Computed values

reaction H2O* + Cl* → HCl* + OH* on Al-terminated θ-CuAl2(001) by r2SCAN+rVV10//rev-vdW-DF2 (remark: the same calculation in rev-vdW-DF2 missed its lab check; a lower minimum lies just before the saddle) => Ea relative to separately adsorbed reactants 0.45 eV
Cl substituting for Ni at the metastable form of the coincidence interface of Si-terminated NiSi2(111) with N-terminated TiN(111), one solute atom per 0.88 nm², matched at 7:12 surface cells, rotated by 10.9°, TiN strained by -2.8% and -2.8% by r²SCAN (remark: not checked against measurements; an idealized interface, with no sites tried inside the TiN; the clean interface may be only metastable; the fracture surfaces are metastable; a lower, rearranged form isn't counted; the conductor would break within itself first) => free-surface segregation energy from a substitutional site in bulk NiSi2 (negative if bound), solute on the NiSi2 fracture surface -5.47 eV
amorphous SiO2 surface with 4.1 F atoms per nm², reaction F* + SiMe3(NMe2) → NMe2* + SiMe3F (SiMe3(NMe2) = (dimethylamino)trimethylsilane), 1.45 nm² cell by r2SCAN+rVV10 (remark: not checked against measurements; one patch of a glass that a learned potential made; the slab has a lower form) => adsorbed-product state energy with respect to the isolated reactants -1.00 eV, overall reaction energy, separated reactants to separated products -0.54 eV, by-product desorption energy 0.46 eV
Cl in place of one Al atom in the top plane of the Al/Rh-terminated RhAl(110) surface, Cl relaxes off the site by rev-vdW-DF2 => signed vertical distance of Cl above the clean slab's top atoms 1.34 Å, Cl displacement from the ideal lattice site 1.82 Å, distance between Cl and the closest Al atom 2.31 Å, distance between Cl and the closest Rh atom 2.66 Å, q_Bader(Cl) -0.65 e, maximum host-atom displacement 0.12 Å
β-Si3N4(0001) with 6.0 OH and 6.0 NH per nm², reaction OH* + BuSH → SBu* + H2O (BuSH = butanethiol), 1.50 nm² cell, gas at 10 Pa by transition-state theory on HSE06-D3(BJ)//r2SCAN+rVV10 (remark: r2SCAN+rVV10 missed its lab check on sticking probabilities; the slab has a lower form) => log10 of the net rate per site in s⁻¹ at 150 °C, ignoring competing reactions -23.4, log10 of the net rate per site in s⁻¹ at 250 °C, ignoring competing reactions -19.3, log10 of the net rate per site in s⁻¹ at 350 °C, ignoring competing reactions -16.4, log10 of the net rate per site in s⁻¹ at 450 °C, ignoring competing reactions -14.4
InP (indium phosphide), Pd_In by r2SCAN+rVV10 with HSE06 band edges (remark: less sure for a partly filled d or f shell) => (+/0) charge transition level above the VBM 0.35 eV, (+/0) charge transition level below the CBM 1.07 eV, (0/-) charge transition level above the VBM 0.71 eV, (0/-) charge transition level below the CBM 0.70 eV
alpha-alumina, nearest-neighbor O_i–O_i pair, charge 0, C2 symmetry, local vibrational mode: the 2nd highest of 4 found about its light atoms, shared by the defect's O and O by r²SCAN (remark: the structure may be metastable in r2SCAN) => kinetic energy distribution (KED) fraction for one of the two O atoms in the defect 0.32, mode localization by kinetic energy fraction on the more strongly participating of 2 O neighbors 1.37 Å from the defect's O 0.30, modal KE fraction on the other defect O 0.19, E_kin(atom)/E_kin(mode) for O at 1.37 Å from the defect O (smaller ratio of 2 such atoms) 0.18, angle of the mode eigenvector to the crystallographic c axis at one of the defect's two oxygen atoms 21 °
HfO2 (hafnium oxide) (No. 29), nearest-neighbor V_O–C_O pair, charge -1, spin 1/2, on the O site with 3 Hf at a mean 2.10 Å and the O site with 4 Hf at a mean 2.18 Å, about C1 symmetry, nucleus: O with 3 Hf at 2.05 to 2.17 Å, 3.74 Å from the atom with the most spin by HSE06 (remark: this charge is never the stable one; the electron may be partly the host's own) => ¹⁷O Fermi contact term -9.16 MHz, uniaxial hyperfine constant b of the oxygen-17 nucleus (A∥ = a + 2b) -2.62 MHz, ¹⁷O nuclear quadrupole coupling e²Qq/h 1.68 MHz, η 0.44, spin density integrated over the atom's Voronoi cell 0.041 electrons, local s-channel spin population (PAW-sphere projection) 0.001 electrons
melt-quenched amorphous InGaZnO4 (quench rate 270 K/ps), H atom (neighbours In at 1.76 Å (which has 5 O); nearest O at 2.50 and 2.73 Å) at interstitial H (charge -1; as H on metal; nearest metals In at 1.8 Å, In at 2.8 Å, Zn at 3.1 Å, Ga at 3.1 Å and Zn at 3.3 Å) by r²SCAN (remark: such values missed their lab check, which had only other elements; a learned potential made the glass; usually not the lowest form at this charge) => NQCC C_Q for ²H 0.055 MHz, quadrupole asymmetry parameter η 0.04
Mo(N(CH3)2)4 adsorbed on Si-terminated tetragonal MoSi2(112) by rev-vdW-DF2 (remark: some starts fell apart, so it may be short-lived) => shortest N-Si distance (adsorbate N, surface Si) 1.96 Å, max. Mo-N bond length (adsorbate) 2.15 Å, max. C-N bond length (adsorbate) 1.50 Å
Ge (germanium), Cu_Ge, net spin 2 μB at charge -1 and 1 μB at charge -2 by HISS (remark: the spin is unsure; this method missed its lab check) => (-/2-) charge transition level above the VBM 0.47 eV, (-/2-) charge transition level below the CBM 0.59 eV; vs measured: Ge (Fd-3m): defect level above the valence band 0.33 eV (for Cu, second acceptor level, Cu2-), defect level below the conduction band 0.259 eV (for Cu, acceptor, substitutional, 2-/3- transition, DLTS)
Mo (molybdenum) (No. 229), Ga_Mo by r2SCAN + defect scattering theory => specific residual resistivity (dilute limit) 6.07 μΩ cm per at.%
fluorosilicate glass (SiOF) with 7 atomic percent fluorine (model composition Si36F8O68), one NO molecule, at one cell's bottleneck, centred 2.49 Å from the nearest atom of the undisturbed glass, closest contact N to F 2.58 Å by r2SCAN on r2SCAN+rVV10 geometries (remark: not checked against measurements; the glass is a bond-switching model; the search can miss sites where the gas takes an electron or reacts) => activation energy for permeation, from the gas phase to the top of the easiest path through the glass 0.22 eV, energy barrier for diffusion along the easiest path through the glass (highest point minus lowest-energy site) 0.36 eV
H:Si(001)-2×1, band of the Si-H stretch of SiH2 bonded to two Si (4 modes per cell) at the reacting site before the step H* + H* → H2(g) (with one atom from each of two neighbouring top atoms that aren't dimerised (SiH-H and SiH-H); each site atom also has an outer H), 2.4 nm² cell by GGA-PBEsol (remark: not checked against measurements; rough, from few k-points) => sum of the two in-plane components of the infrared intensity per cell 390 km/mol
clean W(110), HfCl4 adsorbed on a full inhibitor layer of tris(dimethylamino)(methyl)silane (bound by SiMe(NMe2)3 → SiC5H15N2* + C2H6N*; 1.3 per nm²), less one molecule per cell,, 1.48 nm² cell, gas at 10 Pa by transition-state theory on optB88-vdW//r2SCAN+rVV10 (remark: not checked against measurements; with estimated vibrations) => log₁₀ of the equilibrium fractional surface coverage of the undissociated molecule at 250 °C, reactions excluded 0.0
the gas-phase dissociative electron attachment e⁻ + ZrMeCl2 → ZrCl2 + CH3⁻ by PBE0-D3(BJ)//ωB97X-D3(BJ) (remark: not checked against measurements) => Eth (thermochemical, 0 K) 3.16 eV
V_O + 2 H near the a-HfO2/a-In3GaZn2O8 interface, 0.5 Å into the amorphous In3GaZn2O8 from interface 1 by HISS (remark: one site in one model; shallow levels aren't counted; the passivant doesn't stay bonded at the defect; a nearby site is lower; a lower state of another sort isn't counted; includes a wider rearrangement of the stack) => stable defect charge at EF − EV = 0, with EV that of a-In3GaZn2O8 4 e, stable charge state at the CBM of amorphous In3GaZn2O8 2 e
BPSG with an atomic ratio B:P:Si = 3:2:14 (modeled as Si28B6P4O75), reaction Si-O + NH3 → Si-NH2 + H-O of one molecule with one Si-O bond, at one 1.61 Å bond picked as typical, with the attacked Si bonded to 4 O, and the leaving O to 2 Si at an angle of 150° to the bond by PBE0-D3(BJ) on r2SCAN+rVV10 geometries (remark: barely checked against measurements; the glass is a bond-switching model; probably about 0.2 eV too low, to judge by coupled cluster on molecules) => saddle-point energy (isolated molecule + pristine glass taken as zero) 1.83 eV
fifth intermediate in the aqueous cleavage of the Si-N bond of Si(NH2)2(OH)-NHSiH3 (a cluster model of silicon nitride) by water (helped by acetic acid), 3 further explicit waters, etchant at 1 mol/L, associative path; at this point: adduct by ωB97M-V/SMD//B3LYP-D4 => bond order (Wiberg) of the Si–N linkage to the departing fragment 0.64, charge of the central Si in Knizia's intrinsic atomic orbital scheme 1.75 e, leaving-nitrogen IAO charge -1.19 e
the gas-phase dissociative ionization e⁻ + MoO2H2 → Mo(O)H2 + O⁺ + 2 e⁻ by ωB97M-V//ωB97X-D3(BJ) (remark: not checked against measurements) => Eth (thermochemical, 0 K) 20.07 eV
amorphous oxide with a metal composition of In:Ga:Zn = 1:3:2, Ga atom (bonded to 4 O; 2.99 Å from the defect) at interstitial H (charge +1; as a hydroxyl; nearest metals Zn at 2.5 Å, In at 2.7 Å, Zn at 2.8 Å, Ga at 3.0 Å and Zn at 3.0 Å) by LAK on r2SCAN geometries (remark: such values missed their lab check; a learned potential made the glass) => ⁷¹Ga QCC (C_Q) 17.5 MHz
aqueous cleavage of the Si-N bond of Si(NH2)3-NH2 (a cluster model of silicon nitride) by NH2OH (by its O), 3 further explicit waters, etchant at 1 mol/L, associative path by DLPNO-CCSD(T)/CBS//B3LYP-D4 plus ωB97M-V/SMD solvation (remark: this method missed its lab check; the change with temperature is unreliable; ωB97M-V's Si-N barriers are far below those from measured etch rates) => log10 of the Eyring rate constant per bond (s⁻¹) at 80 °C and 1 M etchant 1.2
dissociative electron attachment to gas-phase HfH2 yielding H⁻ and HfH by r2SCAN-D4//ωB97X-D3(BJ) (remark: not checked against measurements) => Eth (thermochemical, 0 K) 2.30 eV
Zr5Al3C (zirconium aluminum carbide) (No. 193), r2SCAN structure by HSE06 => a-axis ρ₀λ figure of merit in the constant-mean-free-path approximation 46.3 ×10⁻¹⁶ Ω m², ρ₀λ product along c (constant mean free path approximation) 7.10 ×10⁻¹⁶ Ω m², ρ0λ from the directionally averaged conductivity in the constant-mean-free-path approximation 16.3 ×10⁻¹⁶ Ω m²